DFT results

Zn$_{6}$Ni$_{6}$Zr (#71); r2SCAN; reflectance (450 nm) 55 %; reflectance (550 nm) 60 %; reflectance (633 nm) 67 %; reflectance (650 nm) 68 %
CuNd2BaO5 (#127); r2SCAN+U; mean Bader basin volume (Ba) 23.1 Å³; mean Bader basin volume (Nd) 15.5 Å³; mean Bader basin volume (Cu) 11.6 Å³; mean Bader basin volume (O) 13.2 Å³
La2RuPd (P4/mmm); r2SCAN; permittivity at 633 nm (ε1) 3.4; permittivity at 633 nm (ε2) 24
In$_{5}$Ni$_{6}$Mg (#71); r2SCAN; electrons per atom (filled shells, Ni 3d) 9.0; band centre from the Fermi level (filled shells, Ni 3d) -1.70 eV; electrons per atom (filled shells, In 5s) 1.1; band centre from the Fermi level (filled shells, In 5s) -6.62 eV; electrons per atom (filled shells, In 5p) 2.5; band centre from the Fermi level (filled shells, In 5p) -3.96 eV
La2Mg4RuIr (Amm2); r2SCAN; mean Bader basin volume (La) 26.0 Å³; mean Bader basin volume (Mg) 11.4 Å³; mean Bader basin volume (Ru) 43.0 Å³; mean Bader basin volume (Ir) 44.1 Å³
SnYBr$_{5}$ (#11); r2SCAN+rVV10; energy above hull 38 meV/atom; cohesive energy 3.71 eV/atom; density 4.62 g/cm³; formation energy with spin-orbit coupling -1.528 eV/atom
Al$_{2}$Ir$_{2}$Ca (#129); r2SCAN; field gradient Vzz (Ca) 0.07 ×10²¹ V/m²; field gradient's asymmetry (Ca) 0.00; quadrupole coupling size (Ca) 0.070 MHz; highest NQR line (Ca) 0.015 MHz
SmV2O6(IO3) (Pbcm); r2SCAN (remark: 4f levels left out); energy above hull 6 meV/atom; density 4.84 g/cm³; formation energy with spin-orbit coupling -2.239 eV/atom
Sn$_{2}$Pt$_{2}$AcLi (#164); r2SCAN; plasma frequency 4.93 eV; rms Fermi velocity 6.22 ×10⁵ m/s; resistivity times mean free path 14.1 ×10⁻¹⁶ Ω m²; lowest plasma frequency 2.55 eV; highest plasma frequency 5.76 eV; resistivity times mean free path along best axis 11.0 ×10⁻¹⁶ Ω m²
MoSe$_{3}$SBr (#2); HSE06; calculated least direct gap 2.11 eV; calculated band gap with spin-orbit coupling 1.86 eV
Mn$_{2}$As$_{3}$ (#12); r2SCAN; states at the Fermi level 0.27 per eV per atom
Al$_{6}$Pd$_{5}$Ir (#71); r2SCAN; mean Bader charge (Ir) -3.08 e; mean Bader charge (Pd) -1.70 e; mean Bader charge (Al) 1.93 e
Pt$_{2}$ThKSb$_{2}$ (#164); r2SCAN+rVV10; nearest neighbours (Pt–Sb) 2.64 Å; nearest neighbours (Th–Pt) 3.09 Å; nearest neighbours (K–Sb) 3.55 Å
A-type Am$_{2}$O$_{3}$; r2SCAN; largest spin moment within a sphere 5.37 μB
SnAuCaSr (#216); r2SCAN; nearest neighbours (Ca–Au) 3.32 Å; nearest neighbours (Sr–Sn) 3.32 Å
monoclinic CoSb$_{2}$; r2SCAN; elastic constant (C44) 69.1 GPa; elastic constant (C55) 55.9 GPa; elastic constant (C66) 93.2 GPa; elastic constant (C15) 12.8 GPa; elastic constant (C25) -8.2 GPa; elastic constant (C35) -31.9 GPa
Pt$_{6}$MgSc$_{5}$ (#71); r2SCAN; colour CIELAB (L*) 80; colour CIELAB (a*) 0.00; colour CIELAB (b*) 35; colour CIELAB (C*) 35
PtVTi$_{2}$ (#123); r2SCAN + SOC; orbital moments (spins along c, Ti) 0.004 μB; orbital moments (spins along c, V) -0.008 μB; orbital moments (spins along [1 −1 0], Ti) 0.002 μB; orbital moments (spins along [1 −1 0], V) -0.014 μB
CaKBr$_{3}$ (#63); HSE06; calculated band gap 5.79 eV
Ta2Nb (P-3m1); r2SCAN; reflectance (450 nm) 46 %; reflectance (550 nm) 43 %; reflectance (633 nm) 52 %; reflectance (650 nm) 56 %
Na$_{2}$S$_{2}$O$_{6}$·2H$_{2}$O (#62); r2SCAN; distance to the next valence band 0.00 eV
Au$_{12}$Ag$_{3}$Cr (#123); r2SCAN; sizes of spin moments (with spin-orbit coupling, Cr) 3.85 μB; net spin moment (with spin-orbit coupling) 4.39 μB per formula unit
Sn$_{2}$InAgSe$_{6}$ (#15); r2SCAN+rVV10; calculated least direct gap 0.93 eV; calculated band gap with spin-orbit coupling 0.68 eV
Sc6MgAg5 (Immm); r2SCAN; mean Bader basin volume (Sc) 12.8 Å³; mean Bader basin volume (Mg) 11.0 Å³; mean Bader basin volume (Ag) 31.2 Å³
SmYbSe3 (Cmcm); r2SCAN+rVV10; bulk modulus 67 GPa
AlGa$_{2}$Ba$_{2}$ (#12); r2SCAN; interband ε2 (0.5 eV) 38; interband ε2 (0.75 eV) 27; interband ε2 (1 eV) 26; interband ε2 (1.25 eV) 22; interband ε2 (1.5 eV) 22; interband ε2 (2 eV) 22
Sn$_{2}$Cd$_{2}$Sb$_{3}$P (#5); r2SCAN+rVV10; elastic constant (C11) 77.8 GPa; elastic constant (C12) 39.0 GPa; elastic constant (C13) 29.6 GPa; elastic constant (C22) 69.6 GPa; elastic constant (C23) 40.3 GPa; elastic constant (C33) 77.4 GPa
CoNiSb$_{2}$S$_{2}$ (#4); r2SCAN; electrons per atom (filled shells, Ni 3d) 8.8; band centre from the Fermi level (filled shells, Ni 3d) -2.52 eV; electrons per atom (filled shells, Co 3d) 7.9; band centre from the Fermi level (filled shells, Co 3d) -1.84 eV; electrons per atom (filled shells, Sb 5s) 1.8; band centre from the Fermi level (filled shells, Sb 5s) -9.42 eV
Ni$_{4}$Mg$_{8}$B (#227); r2SCAN; field gradient Vzz (B) 0.00 ×10²¹ V/m²
PtRu$_{2}$ (#164); r2SCAN; mean interband ε2 from 800 to 2500 nm 87
GaPb$_{2}$SbS$_{5}$ (#36); r2SCAN; electrons per atom (filled shells, Pb 6s) 1.9; band centre from the valence band top (filled shells, Pb 6s) -6.98 eV; electrons per atom (filled shells, Pb 6p) 1.5; electrons per atom (filled shells, Ga 4s) 1.0; band centre from the valence band top (filled shells, Ga 4s) -7.66 eV; electrons per atom (filled shells, Ga 4p) 1.7
Pt$_{2}$RuSc$_{3}$ (#164); r2SCAN; unscreened plasma energy of free electrons 5.67 eV; lowest plasmon 11.89 eV; plasmonic quality −ε1/ε2 at 633 nm 0.45; sunlight absorbed by an opaque piece 39 %; daylight through a 10 nm film 45 %; width of hyperbolic range 0.00 eV